Task: estimate the ωB97M-V/SMD//B3LYP-D4 result for the second intermediate in the aqueous cleavage of the Hf-O bond of Hf(OH)3-OSi(OH)3 (a cluster model of a silicate of Hf) by HF with H3O⁺ (3 further explicit waters, etchant at 1 mol/L, its parts already together, a path on which the metal first binds the new group; at this point: with the bond whole and a new group other than water on the metal).
Answer: Hf-O Wiberg bond order (bond to the leaving group) 0.34, intrinsic atomic orbital charge on the central Hf 1.79 e, intrinsic atomic orbital charge on the leaving O -0.85 e and Hf-F Wiberg bond order (new bond) 0.71

Task: estimate the ωB97M-V/SMD//B3LYP-D4 result for the second intermediate in the aqueous cleavage of the Hf-O bond of Hf(OH)3-OTi(OH)3 (a cluster model of doped or mixed HfO2) by HF (3 further explicit waters, etchant at 1 mol/L, a path on which the metal first binds the new group; at this point: with the bond whole and a new group other than water on the metal).
Answer: Hf-O Wiberg bond order (bond to the leaving group) 0.41, intrinsic atomic orbital charge on the central Hf 1.78 e, intrinsic atomic orbital charge on the leaving O -0.80 e and Hf-F Wiberg bond order (new bond) 0.68

Q: What does ωB97M-V/SMD//B3LYP-D4 give for the first transition state in the aqueous cleavage of the Hf-O bond of Hf(OH)3-OAl(OH)2(H2O) (a cluster model of doped or mixed HfO2) by F⁻ (3 further explicit waters, etchant at 1 mol/L, a path on which the metal first binds the new group; at this point: Hf-F forms)?
A: The Hf-O Wiberg bond order (bond to the leaving group) is 0.42, the intrinsic atomic orbital charge on the central Hf is 1.73 e, the intrinsic atomic orbital charge on the leaving O is -0.89 e and the Hf-F Wiberg bond order (forming bond) is 0.10.

Q: What does ωB97M-V/SMD//B3LYP-D4 give for the first transition state in the aqueous cleavage of the Hf-O bond of Hf(OH)3-OZr(OH)3 (a cluster model of doped or mixed HfO2) by H3PO4 (3 further explicit waters, etchant at 1 mol/L, a path on which the metal first binds the new group; at this point: Hf-O forms)?
A: The Hf-O Wiberg bond order (bond to the leaving group) is 0.94, the intrinsic atomic orbital charge on the central Hf is 1.80 e, the intrinsic atomic orbital charge on the leaving O is -0.83 e and the Hf-O Wiberg bond order (forming bond) is 0.06.

Task: estimate the ωB97M-V/SMD//B3LYP-D4 result for the intermediate species in Hf–O bond rupture via HF attack on Hf(OH)3-OHf(OH)3 (a molecular model of HfO2) in aqueous medium (3 further explicit waters, etchant at 1 mol/L, a path on which the metal first binds the new group; at this point: with the bond whole and a new group other than water on the metal).
Answer: Hf-O Wiberg bond order (bond to the leaving group) 0.44, intrinsic atomic orbital charge on the central Hf 1.73 e, intrinsic atomic orbital charge on the leaving O -0.82 e and Hf-F Wiberg bond order (new bond) 0.61